Relaxed structures from a DFT study of these cases:
- an O vacancy with added 2 H near the interface of SiO2 on Si(001) (model 3)
- an O vacancy near the interface of SiO2 on Si(001) (model 3)

They can include metastable forms and reference structures, such as a clean host or a free molecule. Learned potentials proposed many of the starting structures, and made any amorphous part.

A periodic cell (H8O68Si133, charge +2), relaxed in HSE06:
209
Lattice="10.8886 0 0 0 10.8886 0 0.5359 0.1607 30.0152" pbc="T T T"
O 2.815 8.188 0.171
O 8.308 2.705 0.275
Si 4.414 4.116 0.637
Si 1.662 7.098 0.618
Si 3.937 9.31 0.626
Si 1.283 1.287 0.724
Si 7.245 1.556 0.787
Si 7.456 7.377 0.795
Si 9.147 9.101 0.762
Si 9.421 3.772 0.854
Si 2.827 5.414 1.858
Si 2.822 0.024 1.971
Si 8.312 5.515 1.992
Si 0.091 8.202 1.983
Si 5.573 8.207 1.956
Si 5.668 2.765 2.066
Si 8.298 10.842 2.113
Si 10.925 2.612 2.187
Si 4.213 1.381 3.329
Si 1.482 4.087 3.321
Si 4.214 6.763 3.277
Si 6.967 4.16 3.414
Si 9.706 6.789 3.386
Si 1.451 9.567 3.356
Si 6.832 9.564 3.416
Si 9.623 1.267 3.534
Si 2.839 8.151 4.644
Si 2.839 2.733 4.688
Si 0.151 5.429 4.736
Si 5.54 5.463 4.736
Si 8.265 8.163 4.691
Si 5.516 0.039 4.765
Si 8.278 2.736 4.769
Si 0.138 10.846 4.826
Si 1.493 1.381 6.099
Si 6.895 1.388 6.111
Si 4.179 4.085 6.078
Si 9.665 4.08 6.101
Si 1.496 6.814 6.063
Si 6.912 6.822 6.084
Si 4.16 9.517 6.065
Si 9.613 9.492 6.106
Si 5.53 2.735 7.449
Si 8.275 5.442 7.428
Si 2.826 5.452 7.439
Si 10.991 8.139 7.432
Si 5.539 8.183 7.437
Si 2.825 10.882 7.443
Si 8.264 10.889 7.443
Si 11.009 2.723 7.465
Si 4.188 1.356 8.799
Si 9.627 1.359 8.807
Si 1.465 4.1 8.818
Si 6.902 4.091 8.79
Si 4.184 6.809 8.8
Si 9.627 6.797 8.798
Si 1.447 9.519 8.784
Si 6.896 9.54 8.808
Si 2.849 2.734 10.147
Si 8.248 8.15 10.143
Si 2.805 8.168 10.149
Si 10.981 10.867 10.149
Si 8.236 2.714 10.15
Si 10.966 5.445 10.171
Si 5.555 5.454 10.152
Si 5.544 10.906 10.172
Si 1.482 1.358 11.463
Si 4.22 4.083 11.522
Si 9.553 4.104 11.504
Si 1.446 6.808 11.52
Si 6.887 6.807 11.537
Si 4.191 9.517 11.502
Si 9.591 9.517 11.494
Si 6.883 1.38 11.559
Si 10.952 2.706 12.737
Si 2.87 5.464 12.842
Si 2.852 10.905 12.839
Si 8.181 5.421 12.932
Si 10.919 8.146 12.852
Si 5.531 8.168 12.893
Si 8.212 10.839 12.869
Si 5.569 2.779 12.965
Si 9.599 1.374 14.105
Si 1.422 4.083 14.056
Si 1.453 9.525 14.113
Si 9.543 6.801 14.237
Si 4.298 1.289 14.279
Si 4.181 6.821 14.273
Si 6.865 9.508 14.296
Si 6.864 4.125 14.456
Si 2.552 2.439 15.294
Si 10.985 5.424 15.446
Si 11.017 10.927 15.388
Si 2.775 8.236 15.512
Si 8.371 2.674 15.623
Si 8.214 8.131 15.656
Si 5.409 5.519 15.827
Si 5.601 10.882 15.768
O 1.312 1.337 16.018
Si 1.588 6.642 16.721
Si 10.086 3.795 16.829
H 2.669 5.616 16.893
Si 3.975 9.623 16.935
Si 9.526 9.7 16.858
Si 7.368 1.072 17.033
O 2.641 3.03 16.981
Si 0.968 2.364 17.347
Si 6.778 7.022 17.261
Si 4.011 4.236 17.396
O 8.465 10.808 17.387
H 3.049 10.57 17.622
O 5.241 3.253 17.787
O 10.17 8.95 18.143
H 9.775 4.194 18.208
O 1.037 7 18.207
Si 5.338 8.499 18.418
O 7.13 1.773 18.487
O 0.657 1.4 18.573
H 3.485 4.811 18.645
O 7.517 4.402 18.812
Si 6.451 3.179 18.885
O 9.462 6.474 18.913
Si 10.624 7.609 18.949
Si 7.912 5.973 19.126
O 6.003 9.78 19.205
O 4.73 7.5 19.566
Si 11.055 1.239 20.161
O 5.796 3.173 20.332
O 9.454 1.155 20.424
O 11.076 8.08 20.414
O 0.794 10.717 20.647
O 4.731 0.791 20.692
O 7.679 6.217 20.708
Si 5.712 10.398 20.689
O 0.712 2.595 20.794
O 3.272 2.93 21.001
Si 4.739 2.323 21.223
Si 4.582 7.68 21.187
Si 10.997 9.406 21.348
O 7.123 10.899 21.252
O 1.646 4.96 21.456
O 3.064 7.279 21.544
O 4.979 9.219 21.527
Si 8.673 0.252 21.559
O 9.423 9.711 21.559
Si 1.846 3.35 21.66
O 5.552 6.704 22.006
Si 7.024 6.077 22.199
Si 2.367 6.082 22.385
O 6.964 4.525 22.649
O 5.251 2.475 22.737
O 0.83 9.15 22.749
O 8.784 0.948 22.997
O 1.645 2.812 23.152
O 3.512 5.248 23.155
O 7.786 6.924 23.337
O 1.365 6.703 23.469
Si 6.216 3.45 23.613
H 2.026 3.257 23.916
Si 0.691 8.087 23.966
O 10.043 7.779 24.251
O 7.242 2.511 24.414
Si 8.144 1.171 24.468
O 5.332 4.27 24.682
Si 3.949 5.092 24.698
Si 8.623 7.206 24.703
O 7.251 10.764 24.89
O 2.745 4.217 25.344
O 1.388 8.679 25.267
O 4.119 6.544 25.352
O 9.378 1.425 25.471
O 8.776 5.806 25.509
O 7.963 8.337 25.657
O 5.461 8.822 25.735
Si 6.91 9.543 25.919
H 2.868 10.62 25.919
O 0.779 2.681 26.18
Si 4.573 7.653 26.445
Si 2.17 9.449 26.457
Si 10.172 2.216 26.63
Si 2.048 3.556 26.649
O 9.359 3.585 26.964
Si 8.991 5.168 26.986
O 3.258 8.379 27.046
O 3.146 2.607 27.346
O 5.309 4.15 27.437
O 6.945 10.193 27.408
O 1.646 4.753 27.64
O 5.419 6.834 27.566
O 1.106 9.939 27.574
O 10.204 5.998 27.695
O 10.342 1.157 27.849
O 5.395 1.444 27.767
O 7.621 5.359 27.812
Si 4.591 2.817 28.03
Si 6.045 5.44 28.113
Si 6.168 0.217 28.498
Si 0.583 5.511 28.583
Si 11.025 10.758 28.575
O 9.928 9.737 29.206
O 1.375 6.711 29.318
O 5.119 10.169 29.307
H 7.712 7.289 29.379
O 7.22 0.899 29.51
O 4.42 3.12 29.613
O 10.896 4.453 29.649
O 5.797 5.344 29.721
H 2.377 2.402 29.781
O 0.952 0.364 29.875

A periodic cell (H8O68Si133, charge +1, net moment 1 μB), relaxed in HSE06:
209
Lattice="10.8886 0 0 0 10.8886 0 0.5359 0.1607 30.0152" pbc="T T T"
O 2.817 8.187 0.175
O 8.313 2.708 0.27
Si 4.402 4.116 0.637
Si 1.664 7.096 0.621
Si 3.935 9.311 0.639
Si 1.286 1.282 0.723
Si 7.246 1.563 0.784
Si 9.43 3.774 0.848
Si 7.457 7.38 0.793
Si 9.147 9.103 0.759
Si 2.827 5.415 1.863
Si 2.823 0.025 1.978
Si 8.32 5.517 1.985
Si 0.092 8.203 1.979
Si 5.577 8.209 1.957
Si 5.668 2.769 2.061
Si 8.298 10.845 2.106
Si 0.044 2.614 2.182
Si 4.219 1.383 3.33
Si 1.486 4.087 3.323
Si 4.221 6.764 3.275
Si 6.974 4.163 3.405
Si 9.712 6.79 3.383
Si 1.452 9.564 3.356
Si 6.838 9.567 3.415
Si 9.627 1.267 3.526
Si 2.847 8.152 4.641
Si 2.848 2.735 4.69
Si 0.158 5.431 4.736
Si 5.552 5.468 4.729
Si 8.274 8.166 4.688
Si 5.524 0.042 4.765
Si 8.284 2.737 4.76
Si 0.14 10.846 4.819
Si 1.496 1.377 6.09
Si 6.905 1.393 6.107
Si 4.197 4.091 6.07
Si 9.672 4.078 6.095
Si 1.51 6.814 6.063
Si 6.924 6.825 6.081
Si 4.167 9.519 6.061
Si 9.622 9.493 6.104
Si 5.546 2.745 7.446
Si 8.288 5.443 7.423
Si 2.848 5.453 7.434
Si 11.006 8.143 7.428
Si 5.551 8.187 7.43
Si 2.83 10.884 7.436
Si 8.276 10.894 7.439
Si 11.016 2.718 7.458
Si 4.19 1.369 8.78
Si 9.637 1.358 8.811
Si 1.491 4.085 8.797
Si 6.921 4.096 8.793
Si 4.203 6.815 8.8
Si 9.652 6.788 8.787
Si 1.458 9.523 8.786
Si 6.903 9.55 8.799
Si 11.01 5.431 10.145
Si 2.827 8.179 10.147
Si 8.269 8.152 10.113
Si 5.542 10.929 10.147
Si 2.854 2.727 10.151
Si 8.258 2.723 10.158
Si 5.57 5.455 10.153
Si 10.997 10.874 10.156
Si 1.497 1.353 11.489
Si 6.867 1.399 11.543
Si 4.228 4.083 11.518
Si 9.63 4.087 11.494
Si 1.486 6.786 11.501
Si 6.922 6.817 11.513
Si 9.603 9.504 11.478
Si 4.188 9.565 11.491
Si 10.991 2.694 12.796
Si 10.946 8.108 12.81
Si 5.559 8.217 12.828
Si 8.197 10.84 12.811
Si 8.266 5.434 12.871
Si 2.896 5.454 12.863
Si 2.848 10.906 12.887
Si 5.547 2.78 12.979
Si 9.577 1.315 14.07
Si 1.462 4.081 14.121
Si 1.438 9.46 14.098
Si 9.596 6.793 14.238
Si 4.253 6.875 14.217
Si 4.223 1.339 14.332
Si 6.87 9.532 14.268
Si 6.951 4.154 14.355
Si 10.943 10.811 15.364
Si 10.997 5.397 15.489
Si 2.799 8.191 15.499
Si 8.353 2.664 15.55
Si 2.82 2.795 15.553
Si 8.282 8.193 15.604
H 3.926 3.908 15.748
Si 5.805 5.822 15.663
Si 5.584 10.901 15.731
O 1.097 1.012 16.064
Si 10.077 3.685 16.767
Si 1.625 6.611 16.758
Si 9.496 9.717 16.845
Si 3.992 9.608 16.906
Si 7.336 1.098 16.988
Si 4.428 4.678 17.104
H 2.722 5.564 17.133
O 2.346 2.751 17.154
Si 0.825 2.102 17.252
Si 6.965 7.158 17.273
O 8.419 10.829 17.366
H 3.076 10.528 17.635
O 5.317 3.525 17.793
H 9.709 4.118 18.122
O 1.073 7.141 18.194
O 10.06 8.956 18.174
O 7.076 1.831 18.428
Si 5.394 8.53 18.389
O 0.379 1.287 18.562
Si 6.487 3.256 18.89
O 7.593 4.439 18.903
O 9.569 6.439 18.98
Si 10.642 7.66 18.958
Si 8.002 6.008 19.153
O 5.997 9.821 19.215
O 4.797 7.499 19.528
Si 10.944 1.254 20.153
O 5.79 3.181 20.318
O 11.087 8.137 20.427
O 9.356 1.181 20.501
O 4.696 0.812 20.696
O 0.668 2.619 20.718
O 7.711 6.297 20.725
Si 5.669 10.415 20.695
O 0.724 10.778 20.721
O 3.249 2.96 20.986
Si 4.58 7.679 21.14
Si 4.715 2.351 21.197
O 7.058 10.888 21.334
O 1.609 4.97 21.428
Si 10.957 9.443 21.376
O 3.061 7.256 21.47
O 4.915 9.226 21.502
Si 8.614 0.241 21.61
Si 1.798 3.354 21.598
O 9.372 9.702 21.589
O 5.549 6.729 21.998
Si 7.025 6.113 22.192
Si 2.351 6.087 22.336
O 6.962 4.556 22.637
O 5.23 2.512 22.716
O 0.787 9.181 22.782
O 8.76 0.919 23.055
O 1.579 2.815 23.094
O 3.493 5.264 23.128
O 1.368 6.728 23.43
O 7.766 6.946 23.36
Si 6.199 3.479 23.589
H 1.98 3.256 23.849
Si 0.683 8.088 23.965
O 10.046 7.751 24.281
O 7.214 2.537 24.407
Si 8.101 1.189 24.5
O 5.315 4.299 24.663
Si 3.924 5.106 24.669
Si 8.61 7.216 24.718
O 7.193 10.794 24.932
O 2.726 4.219 25.316
O 4.084 6.551 25.347
O 1.387 8.658 25.276
O 9.325 1.443 25.517
O 8.745 5.817 25.532
O 7.961 8.364 25.663
O 5.448 8.816 25.741
Si 6.889 9.549 25.934
H 2.862 10.611 25.906
O 0.763 2.683 26.173
Si 4.555 7.648 26.442
Si 2.164 9.444 26.455
Si 10.159 2.228 26.648
Si 2.036 3.564 26.625
O 9.362 3.604 26.991
Si 8.983 5.184 27.004
O 3.251 8.381 27.059
O 3.138 2.624 27.328
O 5.318 4.143 27.434
O 6.926 10.179 27.432
O 1.632 4.766 27.612
O 5.407 6.824 27.555
O 1.102 9.949 27.57
O 10.196 6.017 27.708
O 5.376 1.44 27.767
O 7.617 5.365 27.839
O 10.348 1.17 27.866
Si 4.58 2.819 28.024
Si 6.036 5.438 28.116
Si 6.155 0.222 28.508
Si 0.583 5.516 28.578
Si 11.024 10.76 28.579
O 9.924 9.737 29.2
O 1.385 6.708 29.314
O 5.107 10.181 29.322
H 7.707 7.296 29.378
O 7.214 0.915 29.503
O 4.404 3.127 29.605
O 10.905 4.449 29.638
O 5.778 5.349 29.72
H 2.37 2.382 29.76
O 0.95 0.35 29.885
